PBE+D3(BJ) run on hexagonal WSSe (#187), P-6m2 chemical order, 5% hetero-pairs finished: ΔEf = -0.74 eV per atom